DFT results

With r2SCAN+rVV10, we obtain for a Cl atom (bonded to Al) of intact adsorbed AlCl3 on α-quartz SiO2(10-10) with 7.6 vicinal silanols per nm² (coverage 0.76 per nm²) a bond length d(Cl-Al) of 2.10 Å and a height relative to the topmost heavy atom of the surface before adsorption of 2.5 Å.
Calculations on a Cl atom (in AlCl2; bonded to Al, and to Zn of the surface) of reacted AlCl3 (split into AlCl2 (on O and Zn) and Cl (on Zn)) on hydroxylated wurtzite ZnO(0001), with 5.6 bridging OH per nm² (coverage 0.92 per nm²) with r2SCAN+rVV10 (remark: the slab has an unscreened polarization field; other products may be lower) yield a bond length d(Cl-Al) of 2.22 Å, a Cl–Zn bond length to the surface of 2.42 Å and a height relative to the topmost heavy atom of the surface before adsorption of 1.0 Å.